According to PBE0-D3(BJ) on a saddle from the learned potential OrbMol-v2, the gas-phase protolysis NbH3Cp2 + HI → NbH3CpI + CpH (remark: not checked against measurements; DFT didn't confirm this saddle) has a relative electronic energy of the singlet TS for step 1 of 2 (separated reactants taken as zero) of 86.8 kJ mol⁻¹.